Compound  Case  Functional  Remark  Result
adsorbed CCHCHCHO on Ru(10-11)  -  rev-vdW-DF2  -  shortest C–Ru bond length between adsorbate and surface 2.12 Å; shortest O–Ru bond length between adsorbate and surface 2.11 Å; longest intra-adsorbate C-C bond length 1.47 Å; longest intra-adsorbate C-H bond length 1.10 Å; d_C–O of the adsorbed species 1.37 Å
(101) face of α-cristobalite (SiO2) bearing 4.9 single silanols (≡Si–OH) per square nanometre  reaction O-WF5* + H → O-WF4* + HF (ligand's removal by a hydrogen atom; following O-H* + WF6 → O-WF5* + HF; the grafted W is bonded to one O of the surface), 1.63 nm² supercell  transition-state theory on HSE06-D3(BJ)//r²SCAN+rVV10 with a ωB97M-V cluster correction  not checked against measurements  log_10 r for barrier crossing from the gas phase (r in s⁻¹ per unoccupied site, p = 1 Torr, T = 100 °C) -3.6; log_10 r for barrier crossing from the gas phase (r in s⁻¹ per unoccupied site, p = 1 Torr, T = 200 °C) -1.7; log_10 r for barrier crossing from the gas phase (r in s⁻¹ per unoccupied site, p = 1 Torr, T = 300 °C) -0.4; log_10 r for barrier crossing from the gas phase (r in s⁻¹ per unoccupied site, p = 1 Torr, T = 400 °C) 0.5
wurtzite AlN with B on 16.7% of the cation sites, with the dopants filling adjacent basal planes in turn  stress-free, Al40B8N48 cell, single domain  DFT-r2SCAN  the same calculation in r2SCAN+rVV10 missed its lab check  piezoelectric strain coefficient d33 5.0 pm/V; piezoelectric strain coefficient d31 -1.9 pm/V; piezoelectric strain coefficient d15 -2.5 pm/V; substrate-clamped piezoelectric response d33,f along c 3.91 pm/V
gaseous AsFCl  name: chlorofluoroarsenic  CCSD(T)//ωB97X-D3(BJ)  not checked against measurements  VIE 8.92 eV; AIE 8.78 eV; VEA 1.26 eV; adiabatic EA 1.49 eV; vertical electron detachment energy of the anion 1.66 eV